Crystal; Space group; Case; Method; Remark; Result
PtCo7Fe8; P4/mmm; -; SevenNet-l3i5 (machine-learned potential); without LO-TO splitting; maximum zone-center phonon frequency (no LO-TO splitting) 364 cm^-1
In4SeS3; P1; +1.5% biaxial strain in the (001) plane; r²SCAN+D3(BJ); -; atomic volume 25.2 Å³ per atom
SnCSi6; R3m; -; MACE-MPA-0 (machine-learned potential); without LO-TO splitting; maximum zone-center phonon frequency (no LO-TO splitting) 518 cm^-1
Zn3InAlO6; R3m; +0.75% uniaxial strain along [11-20]; DFT (PBE); -; "reciprocal of the direction-averaged inverse hole effective mass 1.066 m_0; energy difference ΔE with respect to the unstrained lattice 0.276 meV per atom; uniaxial stress σ (positive in tension) 1.082 GPa"